Calculated properties

rigid-ion Morse (force field) gives Sc$_2$SiGeO$_7$ in Cm a Voigt–Reuss–Hill shear modulus of 70.40 GPa, a Hill-averaged Young's modulus of 184.4 GPa, a maximum phonon frequency at Γ (simulation cell) of 1041 cm-1, a ν$_H$ of 0.310, an aggregate compressional wave velocity V$_P$ of 8.235 km s⁻¹ and a transverse sound velocity v$_t$ of the polycrystalline aggregate of 4.324 km s⁻¹.